First-principles data

Task: estimate the r2SCAN+rVV10 result for an isolated ZnO(11-20) slab of 10 cation planes built from the P6_3mc wurtzite phase (in-plane lattice relaxed, with areas as cut, bare) (remark: this method missed its lab check).
Answer: bulk-referenced out-of-plane strain between cation planes 1 and 2 (labeled from the surface, two-face average) -18.0 %, bulk-referenced out-of-plane strain between cation planes 2 and 3 (labeled from the surface, two-face average) 4.2 %, bulk-referenced out-of-plane strain between cation planes 3 and 4 (labeled from the surface, two-face average) -2.3 %, bulk-referenced out-of-plane strain between cation planes 4 and 5 (labeled from the surface, two-face average) 0.6 % and bulk-referenced out-of-plane strain between cation planes 5 and 6 (labeled from the surface, two-face average) -1.2 %

Q: What does HSE06 + Boltzmann transport with a constant mean free path give for SrRh2P2 (space group I4/mmm) (r2SCAN structure) (remark: not checked against measurements)?
A: The orbital magnetoresistance with the field perpendicular to the current (three-axis average, field × mean free path = 100 T nm) is 0.74 %, the orbital magnetoresistance with the field perpendicular to the current (three-axis average, field × mean free path = 1000 T nm) is 28 %, the three-axis-averaged longitudinal orbital magnetoresistance at Bλ = 100 T·nm is 0.26 % and the three-axis-averaged longitudinal orbital magnetoresistance at Bλ = 1000 T·nm is 9.3 %.

Q: What does HSE06 on r2SCAN geometries give for an In atom (neighbours O at 2.01, 2.03 and 2.16 Å; H at 1.84 Å; nearest metal Zn at 3.27 Å; 1.84 Å from the defect) at an O vacancy holding two H (charge +2; as one H on metal and a hydroxyl; the missing O was bonded to 2 In and 1 Zn; nearest metals In at 2.1 Å, Zn at 2.1 Å, In at 2.2 Å, Ga at 2.9 Å and Zn at 3.4 Å) in a-InGaZnO4 model prepared by cooling at 3 K/ps (remark: such values missed their lab check, which had only other elements; a learned potential made the glass)?
A: The ¹¹⁵In NMR quadrupolar coupling parameter C_Q is -267 MHz and the electric field gradient asymmetry parameter is 0.89.

Q: What does r2SCAN ΔSCF on r2SCAN+rVV10 geometries give for a C atom (in C3H7Cl2Si; bonded to 3 H and C) of the adsorbed product of the step O-H* + Si(nPr)Cl3 → O-Si(nPr)Cl2* + HCl on amorphous SiO2 with 4.1 OH groups/nm² (coverage 0.69 per nm²) (remark: its lab check passed, but had no case like this; one small patch, and a learned potential made the glass; the surface is metastable, as it has a lower form; the product may have lower forms)?
A: The C 1s binding energy (referenced to the vacuum level of the adsorbate-free surface, calibrated to one measured line) is 290.08 eV.

Task: estimate the PBE0-D3(BJ)//ωB97X-D3(BJ) result for the gas-phase dissociation WO2(OMe) → WO2 + OCH3 (remark: not checked against measurements).
Answer: energy required to break the bond at T = 0 K 4.80 eV

Q: What does rev-vdW-DF2//r2SCAN+rVV10 give for Cl2 adsorbed on OH-terminated 4H-SiC(0001), with one OH on each top Si atom (coverage 1.02 per nm², intact) (remark: not checked against measurements; an idealized termination)?
A: The E_ads (negative for stable adsorption) is -0.23 eV.

Task: estimate the r2SCAN+rVV10 result for the reaction Ga* + F* + CH3SH(g) → Ga(SCH3)* + HF(g) at a top Ga atom (originally bonded to 3 F and 2 O) on fluorinated β-Ga2O3(010), with 11.6 F per nm² (1.37 nm² cell) (remark: not checked against measurements; the surface is metastable, as it has a lower form).
Answer: ΔE_rxn for the ligand-uptake step -0.89 eV

Q: What does RPBE give for Sb on Si's site in C54 TiSi2 (space group Fddd) (remark: not checked against measurements)?
A: The relaxation volume ΔV_rel is 10.5 Å^3, the rate of change of formation energy with (001) in-plane biaxial tensile strain is -152 meV/% and the strain derivative of the defect formation energy under uniaxial tension along [100] is -71 meV/%.